| formula | space group | functional | result |
|---|---|---|---|
| MgAu6Zn2 | P-3m1 | r2SCAN meta-GGA | DOS at the Fermi level 0.26 per eV per atom |
| CaGdNi2P2 | P63/mmc | r2SCAN meta-GGA | electric field gradient V$_{zz}$ at Ca -1.20 ×10²¹ V/m²; quadrupole asymmetry parameter for calcium 0.00; modulus of the calcium nuclear quadrupole coupling e²Qq/h 1.19 MHz; highest nuclear quadrupole resonance frequency of calcium 0.254 MHz; electric field gradient V$_{zz}$ at Gd -5.43 ×10²¹ V/m²; quadrupole asymmetry parameter for gadolinium 0.00 |